When YAlN₂ [No. 156] (ε_biax = +3% in the (0001) plane, all other strains zero) is calculated with PBEsol+SOC, the me* is 0.22 m_0.
When AlBP₂ [No. 156] is calculated with PBE, the me* is 0.28 m_0.
We ran PBE on SiC [No. 156] (at p = 2.5 GPa) and found that its me* is 0.35 m_0. In experiments on SiC (phase not stated) at ambient pressure, the electron mass is 0.6 m_e (mean value).
We ran PBEsol on zinc-blende CdS (biaxially strained by -3.6% in the (001) plane) and found that its me* is 0.11 m_0. In the lab, unstrained CdS (P63mc) shows an electron mass of 0.2 m_e (300 K).
We ran GLLB-SC on BaSb₂O₆ [No. 162] and found that its me* is 0.52 m_0.
When hexagonal CdSe (biaxially strained by -2% in the (0001) plane) is calculated with PBEsol, the me* is 0.05 m_0. Measurements on unstrained CdSe (P63mc) find an electron mass of 0.13 m_e (at Γ).
When BaCO3 [R3m] (+4.5% uniaxial strain along [0001], other dimensions held) is calculated with r2SCAN, the me* is 0.88 m_0.
When zinc-blende CdTe [F-43m] is calculated with r2SCAN, the me* is 0.09 m_0. As measured, it has an electron mass of 0.0963 m_e.
When InGa₂AlAs₄ [No. 115] is calculated with PBEsol, the me* is 0.03 m_0.
We ran r2SCAN on Mg₈Si₃Ge [No. 221] and found that its me* is 0.23 m_0.
When ScGaAl₂N₄ [No. 111] is calculated with PBEsol, the me* is 0.31 m_0.
When GaAlP₂ [No. 115] (ε_biax = +3.6% in the (110) plane, all other strains zero) is calculated with PBEsol (remark: doubtful), the me* is 0.18 m_0.
When MgLi₂O₂ [No. 164] is calculated with LDA, the me* is 0.54 m_0.
We ran PBE+D3(BJ) on MgZnO2 [P4/mmm] (+3% shear strain between [001] and [100]) and found that its me* is 0.23 m_0.
We ran mBJ on quartz (SiO₂) [No. 152] and found that its me* is 0.57 m_0. When SiO2 (amorphous) is measured, the electron mass is 0.5 m_e (film, tunnelling effective mass, thermally grown thin oxide, Fowler-Nordheim tunnelling).
We ran PBEsol on CdP₂O₆ [No. 162] (keeping the CdAs₂O₆ lattice) and found that its me* is 0.28 m_0.